DFT results

Formula & Space group & Functional & Softest optical mode frequency at q = 0 (negative if unstable) [cm^-1] \\
\hline
Ba4Zr3O10 & I4/mmm, No. 139 & MACE-MPA-0 (machine-learned potential) & 51.31 \\
ZnIn2PbAs4 & I-42m, No. 121 & GGA-PBEsol & 47.26 \\